First-principles data

tetragonal Hf2TaIn in P4/mmm, No. 123 | r2SCAN meta-GGA | permittivity at 633 nm (ε1) 6.4 | permittivity at 633 nm (ε2) 17